Simulation summary

- SiC (P6<sub>3</sub>mc), IDB* inversion domain boundary on (10-10): HSE06 on r2SCAN geometries (remark: not checked against measurements) fault energy per unit area 473 mJ/m²
- cadmium selenide CdSe (P6<sub>3</sub>mc), IDB* inversion domain boundary on (10-10), after sliding sideways from the ideal structure: LDA on r2SCAN geometries (remark: not checked against measurements) fault energy per unit area 110 mJ/m²
- MoSi2 (I4/mmm), stacking fault on (110), with a shift of 1/4[1-11], under 2% compressive biaxial strain in the plane: LDA on r2SCAN geometries (remark: the same calculation in r2SCAN missed its lab check) fault energy per unit area 372 mJ/m²
- BN (F-43m), (111) intrinsic stacking fault: HSE06 on r2SCAN geometries fault energy per unit area 209 mJ/m²
- gallium arsenide GaAs (F-43m), (111) intrinsic stacking fault, with 2×10²⁰ free holes per cm³: HSE06 on r2SCAN geometries (remark: not checked against measurements) fault energy per unit area 43.2 mJ/m²
- Ge (P63/mmc), I3 (T2) stacking fault on (0001): LDA on r2SCAN geometries (remark: not checked against measurements) fault energy per unit area -85.1 mJ/m²
- intrinsic SF on (111) in a disordered face-centred cubic Al<sub>0.917</sub>Si<sub>0.083</sub> alloy, without segregation: PBEsol on r2SCAN geometries (remark: the same calculation in r2SCAN missed its lab check) stacking fault energy 101 mJ/m²
- AlSb (F-43m), coherent twin boundary on (111), a rotation twin, under 3% compressive strain along the plane's normal, counting the work against that constant stress: PBEsol on r2SCAN geometries (remark: not checked against measurements) fault energy per unit area 14.2 mJ/m²
- Cu (Fm-3m), (111) CTB, under 3% tensile strain along the plane's normal, counting the work against that constant stress: PBEsol on r2SCAN geometries (remark: not checked against measurements) fault energy per unit area 18.3 mJ/m²
- aluminum arsenide AlAs (F-43m), (111) intrinsic stacking fault, under 3% tensile strain along the plane's normal, counting the work against that constant stress: DFT (r2SCAN) (remark: not checked against measurements) fault energy per unit area 17.6 mJ/m²
- Ta (Im-3m), (112) CTB, after sliding sideways from the ideal structure, under 2% compressive biaxial strain in the plane: RPBE on r2SCAN geometries (remark: not checked against measurements) fault energy per unit area 237 mJ/m²
- Ru-Al compound RuAl (Pm-3m), antiphase domain boundary on (110), with a shift of 1/2[1-11], after sliding sideways from the ideal structure, under 2% tensile biaxial strain in the plane: RPBE on r2SCAN geometries (remark: the same calculation in r2SCAN missed its lab check) fault energy per unit area 589 mJ/m²
- cadmium telluride CdTe (F-43m), (111) CTB, a rotation twin, under 3% tensile strain along the plane's normal, counting the work against that constant stress: PBEsol on r2SCAN geometries (remark: not checked against measurements) fault energy per unit area 4.6 mJ/m²
- zinc selenide ZnSe (F-43m), (111) intrinsic stacking fault, in a short supercell: PBEsol on r2SCAN geometries (remark: the same calculation in r2SCAN missed its lab check on alloys) fault energy per unit area 18.9 mJ/m²
- titanium carbide TiC (Fm-3m), coherent twin on (111) whose composition plane is an anion layer: RPBE on r2SCAN geometries (remark: not checked against measurements) fault energy per unit area 1557 mJ/m²
- gallium antimonide GaSb (F-43m), (111) intrinsic stacking fault, with 2×10²⁰ free holes per cm³: DFT (r2SCAN) (remark: not checked against measurements) fault energy per unit area 47.6 mJ/m²
- beryllium telluride BeTe (F-43m), extrinsic (extra-plane) stacking fault on (111): HSE06 on r2SCAN geometries (remark: not checked against measurements) fault energy per unit area 23.6 mJ/m²
- GaP (F-43m), shifted antiphase boundary on (110), after sliding sideways from the ideal structure: LDA on r2SCAN geometries (remark: not checked against measurements) fault energy per unit area 824 mJ/m²
- indium nitride InN (P6<sub>3</sub>mc), (0001) I2 intrinsic stacking fault, with 10×10²⁰ free electrons per cm³: LDA on r2SCAN geometries (remark: not checked against measurements) fault energy per unit area 57.3 mJ/m²
- gallium nitride GaN (P6<sub>3</sub>mc), I<sub>1</sub> stacking fault on (0001): DFT (r2SCAN) (remark: not checked against measurements) fault energy per unit area 25.1 mJ/m², unrelaxed fault energy 25.4 mJ/m²
- zinc sulfide ZnS (F-43m), (111) CTB, a rotation twin, with 2×10²⁰ free electrons per cm³: LDA on r2SCAN geometries (remark: not checked against measurements) fault energy per unit area 8.5 mJ/m²
- Al (Fm-3m), (111) intrinsic stacking fault, under 3% tensile strain along the plane's normal, counting the work against that constant stress: PBEsol on r2SCAN geometries (remark: not checked against measurements) fault energy per unit area 104 mJ/m²
- Cu-Au compound CuAu (P4/mmm), SISF on (111), with a shift of 1/6[11-2], after sliding sideways from the ideal structure: DFT (r2SCAN) (remark: this method missed its lab check) fault energy per unit area -11.7 mJ/m²
- Au (Fm-3m), (111) CTB, under 2% compressive biaxial strain in the plane: RPBE on r2SCAN geometries (remark: not checked against measurements) fault energy per unit area 2.6 mJ/m²